{"formula": "clean (111) surface of copper", "case": "reaction Hf(NMe2)4 → C8H23HfN4* + H* (by C-H scission; Hf(NMe2)4 = tetrakis(dimethylamido)hafnium) at a full inhibitor layer of thiophene (bound by thiophene → C4H3S* + ½ H2; 4.7 per nm²), 1.48 nm² cell", "xc": "optB88-vdW//r2SCAN+rVV10", "remark": "not checked against measurements; a product has no bond to the surface, and might desorb; the inhibitors move aside, over an unknown barrier", "reaction energy (from the separated reactants to the adsorbed products) [eV]": 0.63}
{"formula": "conversion of adsorbed CH₃C(C)CH₂ and adsorbed oxygen into adsorbed CH₃C(C)CH and adsorbed OH on W(110)", "xc": "optB88-vdW//rev-vdW-DF2", "remark": "not checked against measurements", "reaction energy (each species adsorbed separately) [eV]": 0.78}
{"formula": "clean (0001) surface of ruthenium", "case": "reaction [C4H9S]* + AlMe3 → Me* + [C4H9S]AlMe2* (AlMe3 = trimethylaluminium) at a full inhibitor layer of butanethiol (bound by BuSH → C4H9S* + ½ H2; 5.7 per nm²), less one molecule per cell,, 1.57 nm² cell", "xc": "optB88-vdW//r2SCAN+rVV10", "remark": "not checked against measurements", "reaction energy (from the separated reactants to the adsorbed products) [eV]": -0.73}
{"formula": "reaction Ta(cyclo[CCHCHCHCH])* → Ta* + cyclo[CCHCHCHCH]* on N-terminated ε-TaN(10-11)", "xc": "optB88-vdW//rev-vdW-DF2", "remark": "this method puts whole depositions too far uphill", "reaction energy (each species adsorbed separately) [eV]": 0.93}
{"formula": "elementary step CH₃CH₂C* + * → CH₃CHC* + H* on Mo₃Si(110) with Si termination", "xc": "optB88-vdW//rev-vdW-DF2", "remark": "not checked against measurements", "reaction energy (each species adsorbed separately) [eV]": 0.24}
{"formula": "clean iridium (111) surface", "case": "reaction RuCp2 → Ru(C5H5)* + C5H5* (dissociative adsorption), 1.02 nm² cell", "xc": "rev-vdW-DF2//r2SCAN+rVV10", "remark": "not checked against measurements; crowded by its periodic images", "reaction energy (from the separated reactants to the product) [eV]": -2.62}
{"formula": "step with initial state cyclo[CCCH(O)CCHCH]* and final state CCHCHCCCHO* on Mo (111)", "xc": "rev-vdW-DF2", "remark": "not checked against measurements", "reaction energy (each species adsorbed separately) [eV]": -1.30}
{"formula": "Si0.5Ge0.5(100)-(2×1), with one Cl on each dimer atom", "case": "etch step (*Ge)2SiCl2 + HCl(g) → (*Ge)SiCl3 + *GeH (HCl breaking the Si-Ge back bond; once the site has reacted with 1 Cl2), at the Si that starts bonded to Cl at 2.03, Cl at 2.09, Ge at 2.37 and Ge at 2.43 Å, whose 2.37 Å bond breaks, 1.22 nm² cell", "xc": "HSE06-D3(BJ)//r2SCAN+rVV10 with a ωB97M-V cluster correction", "remark": "not checked against measurements; includes the strain of a crowded layer; one random arrangement of the alloy; other bonds change too", "reaction energy (from the separated reactants to the product) [eV]": 0.11}
{"formula": "P2O5-SiO2 glass with an atomic ratio Si:P of 8:1 (model composition Si₃₂P₄O₇₄)", "case": "reaction P-O + H2 → P-H + H-O of one molecule with one P-O bond, at one 1.58 Å bond picked for a low product, with the attacked P bonded to 4 O, and the leaving O to 1 P and 1 Si at an angle of 147° to the bond", "xc": "r2SCAN on r2SCAN+rVV10 geometries", "remark": "the same calculation in r2SCAN+rVV10 missed its lab check on reaction energies; the glass is a bond-switching model", "reaction energy (from the free gas and the empty glass, negative if favourable) [eV]": -0.06}
{"formula": "reaction Ni(NO)* → Ni* + NO* on Al/Ni-terminated NiAl(110)", "xc": "optB88-vdW//rev-vdW-DF2", "remark": "this method puts whole depositions too far uphill", "reaction energy (each species adsorbed separately) [eV]": 0.17}
{"formula": "Langmuir–Hinshelwood step Al(N(CH₃)₂)3* + RuCl₄* → Al(N(CH₃)₂)3Cl* + RuCl₃* on the Al-terminated RuAl(100) slab", "xc": "rev-vdW-DF2", "remark": "this method puts whole depositions too far uphill; a bond is so stretched that an adsorbate may be little more than its pieces", "reaction energy (each species adsorbed separately) [eV]": -0.36}
{"formula": "the reaction NH2* → NH* + H* on Hf/N-terminated HfN(100)", "xc": "rev-vdW-DF2", "remark": "not checked against measurements; the program warned about an electronic state", "reaction energy (each species adsorbed separately) [eV]": 0.66}
{"formula": "amorphous Al2O3 with 7.2 OH per nm²", "case": "reaction O-H* + SiHCl3 → O-SiCl3* + H2, 1.11 nm² cell", "xc": "HSE06-D3(BJ)//r2SCAN+rVV10", "remark": "not checked against measurements; one patch of a glass that a learned potential made; other bonds change too; the slab has a lower form", "reaction energy (from the separated reactants to the adsorbed products) [eV]": -1.41, "reaction energy (from the separated reactants to the separated products) [eV]": -1.38, "desorption energy of the gaseous product [eV]": 0.04}
{"formula": "amorphous Ta₂O₅ with 4.7×10¹⁴ OH/cm²", "case": "reaction OH* + EtOH → OEt* + H2O (EtOH = ethanol), 1.27 nm² cell", "xc": "rev-vdW-DF2//r2SCAN+rVV10", "remark": "not checked against measurements; one patch of a glass that a learned potential made; the slab has a lower form", "reaction energy (from the separated reactants to the adsorbed products) [eV]": -0.83, "reaction energy (from the separated reactants to the separated products) [eV]": -0.30, "desorption energy of the gaseous product [eV]": 0.53}
{"formula": "dissociation of adsorbed SiH₂CH₃ into adsorbed SiHCH₃ and an adsorbed H atom on Si-terminated PtSi(011) (axes b < a < c)", "xc": "r2SCAN+rVV10//rev-vdW-DF2", "remark": "not checked against measurements", "reaction energy (each species adsorbed separately) [eV]": -0.37}
{"formula": "Hf₂Si₂O₅N₂ glass", "case": "reaction Hf-N + HF → Hf-F + H-N of one molecule with one Hf-N bond, at one 2.21 Å bond picked as typical, with the attacked Hf bonded to 5 O and 1 N, and the leaving N to 1 Si and 3 Hf at angles of 99°, 104° and 120° to the bond", "xc": "PBE0-D3(BJ) on r2SCAN+rVV10 geometries", "remark": "the same calculation in r2SCAN+rVV10 missed its lab check on reaction energies; a learned potential made the glass; other bonds change too; the search is unsure in glasses with a metal; the molecule splits at another bond first; the attacked bond doesn't fully break", "reaction energy (from the free gas and the empty glass, negative if favourable) [eV]": -0.50}
{"formula": "elementary step Al(CH₂CHCH₂)(CH₃)* → Al(CH₃)* + CH₂CHCH₂* on CoAl(110) with mixed Al/Co termination", "xc": "rev-vdW-DF2", "remark": "this method puts whole depositions too far uphill", "reaction energy (each species adsorbed separately) [eV]": -0.24}
{"formula": "otherwise clean InP(001) with the (2×4) mixed-dimer reconstruction", "case": "reaction CH3* + H* → CH4(g) (recombinative desorption) at the two atoms of one dimer (In-CH3 and P-H), 2.77 nm² cell", "xc": "RPBE//r2SCAN+rVV10", "remark": "not checked against measurements", "reaction energy (to the separated products) [eV]": -0.41, "reaction energy (to the adsorbed products, before desorption) [eV]": -0.36, "desorption energy of the gaseous product [eV]": -0.06}
{"formula": "amorphous SiO₂ with 4.1×10¹⁴ OH/cm²", "case": "reaction imidazole → N2C3H3* + H* (by N-H scission, opening one of the surface's Si-O bonds), 1.45 nm² cell", "xc": "HSE06-D3(BJ)//r2SCAN+rVV10", "remark": "not checked against measurements; one patch of a glass that a learned potential made; the slab has a lower form", "reaction energy (from the separated reactants to the adsorbed products) [eV]": -0.10}
{"formula": "elementary step AlHCl* + * → AlH* + Cl* on Al₃Ta(110) with Al termination", "xc": "RPBE//rev-vdW-DF2", "remark": "this method puts whole depositions too far uphill", "reaction energy (each species adsorbed separately) [eV]": 0.50}
{"formula": "the reaction Al(CH3)* + H* → Al* + CH4* on Ni(111)", "xc": "rev-vdW-DF2", "remark": "this method puts whole depositions too far uphill", "reaction energy (each species adsorbed separately) [eV]": 0.73}
{"formula": "the reaction CHOH* → HCO* + H* on Si-terminated TaSi2(10-12)", "xc": "optB88-vdW//rev-vdW-DF2", "remark": "not checked against measurements; the surface itself rearranges", "reaction energy (each species adsorbed separately) [eV]": -0.60}
{"formula": "elementary step SiH₂Cl* → SiH₂* + Cl* on Si-terminated MoSi₂(101̄1) (hexagonal phase)", "xc": "r2SCAN+rVV10//rev-vdW-DF2", "remark": "not checked against measurements; a pose with a barely broken bond is lower", "reaction energy (each species adsorbed separately) [eV]": -0.70}
{"formula": "the reaction Ti(N(CH3)2)Cl* → Ti(N(CH3)2)* + Cl* on Si-terminated C54-TiSi2(111)", "xc": "optB88-vdW//rev-vdW-DF2", "remark": "this method puts whole depositions too far uphill", "reaction energy (each species adsorbed separately) [eV]": 0.70}